Computed values

When one impact of a neutral 50 eV Ar atom on Si(100)-(2×1), with one F on each dimer atom (incident at 75° from the normal, on a line that passes 0.63 Å from F 1.5 Å above the top and 1.83 Å from F 1.5 Å above the top, slab at 0 K, depths below the host's highest atom, negative above it) is calculated with r2SCAN molecular dynamics (remark: one trajectory, not a mean), the potential energy change at 0.8 fs is -0.01 eV, the potential energy change at 5 fs is 0.01 eV, the potential energy change at 9.2 fs is 0.02 eV, the potential energy change at 13.4 fs is 0.01 eV, the potential energy change at 17.6 fs is -0.01 eV and the potential energy change at 21.7 fs is -0.02 eV. We ran r2SCAN molecular dynamics on the recoil ejection of Hf from the surface of clean (-111) surface of monoclinic HfO2 (single trajectory, 28.91 eV given to the Hf 0.91 Å lower than the top atom of the slab (6 Hf-O bonds to the surface), directed 25° off the outward normal along a random unobstructed azimuth, 1.31 nm² lateral cell, 0 K) (remark: may be off, as the trajectory didn't conserve energy well) and found that its potential energy change at 304.28 fs is 19.93 eV and its potential energy change at 346.73 fs is 20.57 eV.